Computed values

[PBEsol] Mg1 Ru2 Sc1 Zr2 in P4mm: density of electronic states g(E) within roughly 0.4 eV on either side of the Fermi level = 0.673 states/eV per atom, relative energy E_rel (reference: I4mm ordering) = -13.17 meV/atom
[mTASK] Ce2PdIn8 in P4/mmm: density of electronic states g(E) within roughly 0.4 eV on either side of the Fermi level = 0.603 states/eV per atom, electron spin polarization in an energy window around EF = 38.04 %, maximum atom-resolved spin moment = 0.899 μB
[WC] O6 Pt1 Ta2 in P42/mnm (remark: doubtful: a missing or small moment may come from starting with too little spin, or none): density of electronic states g(E) within roughly 0.4 eV on either side of the Fermi level = 0.433 states/eV per atom
[WC] AgAlTe2 in Amm2: density of electronic states g(E) within roughly 0.4 eV on either side of the Fermi level = 0.206 states/eV per atom
[r2SCAN] C5 Mo1 Si2 Ta2 in P3m1, P3m1-type order, 21% pairs of dissimilar atoms: density of electronic states g(E) within roughly 0.4 eV on either side of the Fermi level = 0.380 states/eV per atom, relative energy vs. the P3m1 ordering with 43% heteroatomic pairs = -26.36 meV/atom
[PBEsol] Au1 Fe1 Pt6 in I4/mmm, keeping the FePt6Cu lattice: density of electronic states g(E) within roughly 0.4 eV on either side of the Fermi level = 1.057 states/eV per atom, maximum atom-resolved spin moment = 3.126 μB
[WC] MnSn4 in Fmmm: density of electronic states g(E) within roughly 0.4 eV on either side of the Fermi level = 0.544 states/eV per atom, maximum atom-resolved spin moment = 2.611 μB
[HSE06] Ag6 Hf1 Mg3 Ti2 in Cmmm, keeping the Mg3HfTi2Pd6 lattice: density of electronic states g(E) within roughly 0.4 eV on either side of the Fermi level = 0.431 states/eV per atom, electron spin polarization in an energy window around EF = 5.34 %, maximum atom-resolved spin moment = 1.111 μB